Calculated properties

A neutral interstitial nitrogen atom in tetragonal Ti$_5$Ru$_4$Cu (No. 83) (30-atom cell, chemical potentials of the pure elements) was studied in HSE (remark: doubtful: it includes the strain energy of another functional's geometry), where its E$_{form}$ equals -1.21 eV.

Within PET-MAD-S 1.6 (machine-learned potential), the neutral arsenic vacancy (site 6 of 6) in orthorhombic In$_6$GaPAs$_6$ (No. 44) (28-atom cell, chemical potentials of the pure elements) is found to have an E$_{form}$ of 2.35 eV.

The neutral cadmium vacancy (next to 2 S and 2 Te) in orthorhombic ordered Cd$_{0.5}$Hg$_{0.5}$S$_{0.25}$Te$_{0.75}$ (No. 25) (32-atom cell, chemical potentials of the pure elements) was studied in GGA-PBEsol, where its E$_{form}$ equals 2.34 eV.

Within HSE, a neutral interstitial hydrogen atom in tetragonal TaRh$_2$Ni (No. 123) (32-atom cell, chemical potentials of the pure elements) (remark: doubtful: it includes the strain energy of another functional's geometry) is found to have an E$_{form}$ of -0.29 eV.

Within r²SCAN, a neutral In vacancy (site 1 of 7) in In7P2As4Sb (R3m) (42-atom cell, from the pure elements) is found to have an E$_{form}$ of 4.29 eV.

Within GGA-PBEsol, a neutral Sb-on-In antisite in InAl3P2Sb2 (Cmm2) (32-atom cell, from the pure elements) is found to have an E$_{form}$ of 1.32 eV.

A neutral interstitial oxygen atom in hexagonal SrZn$_3$Ga$_2$ (No. 191) (36-atom cell, chemical potentials of the pure elements) was studied in HSE (remark: doubtful: it includes the strain energy of another functional's geometry), where its E$_{form}$ equals -2.51 eV.

A neutral Au-on-Cu antisite in PdAu6Cu (P4/mmm) (32-atom cell, from the pure elements) was studied in r²SCAN, where its E$_{form}$ equals 0.12 eV.

A neutral Ca-on-Sn antisite (8-fold site) in CaMg4Sn3 (P4/mmm) (32-atom cell, from the pure elements) was studied in SCAN (remark: doubtful: it includes the strain energy of another functional's geometry), where its E$_{form}$ equals 3.50 eV.

Within PBEsol+D3(BJ), the neutral arsenic vacancy (site 3 of 4) in monoclinic Ga$_2$AlPAs$_2$ (No. 5) (48-atom cell, chemical potentials of the pure elements) (remark: doubtful: it includes the strain energy of another functional's geometry) is found to have an E$_{form}$ of 3.57 eV.

A neutral silver-on-yttrium antisite in tetragonal YScAgCu (No. 99) (32-atom cell, chemical potentials of the pure elements) was studied in optB86b-vdW (remark: doubtful: it includes the strain energy of another functional's geometry), where its E$_{form}$ equals 0.68 eV.

A neutral Se-on-Ga antisite in In3GaTeSe3 (Pmn21) (32-atom cell, from the pure elements) was studied in OFR2 (remark: doubtful: it includes the strain energy of another functional's geometry), where its E$_{form}$ equals 1.88 eV.

A neutral B interstitial in MoCuAl10 (P-1) (36-atom cell, from the pure elements) was studied in SG4 (remark: doubtful: it includes the strain energy of another functional's geometry), where its E$_{form}$ equals 0.98 eV.

Within r²SCAN, the neutral oxygen vacancy (2-fold site) in monoclinic Sb$_3$O$_4$Cl (No. 13) (32-atom cell, chemical potentials of the pure elements) is found to have an E$_{form}$ of 3.49 eV.

A neutral selenium-on-zinc antisite (site 4 of 5) in trigonal ordered Hg$_{0.375}$Zn$_{0.625}$S$_{0.375}$Se$_{0.625}$ (No. 156) (48-atom cell, chemical potentials of the pure elements) was studied in r²SCAN, where its E$_{form}$ equals 3.23 eV.

Within r²SCAN+D3(BJ)-ATM, the neutral oxygen vacancy (site 1 of 4) in triclinic VP$_2$O$_7$ (No. 1) (40-atom cell, chemical potentials of the pure elements) (remark: doubtful: it includes the strain energy of another functional's geometry) is found to have an E$_{form}$ of 2.68 eV.